First-principles data

[DFT-r2SCAN] TaCoNi4 [F-43m, cubic]: DOS(EF) = 0.52 per eV per atom
[DFT-r2SCAN] BaMg3Sn2 [C2/m, monoclinic]: DOS(EF) = 0.24 per eV per atom
[DFT-r2SCAN] LaCu2Ge2 [I4/mmm, tetragonal]: DOS(EF) = 0.29 per eV per atom
[DFT-r2SCAN] Y2Pt2Ge [C2/c]: DOS(EF) = 0.53 per eV per atom